Computed values

The (11-20) surface of GaAlPAs (P3m1) (3.9 Å film) was studied in HSE06@PBE, where its calculated band gap equals 2.70 eV.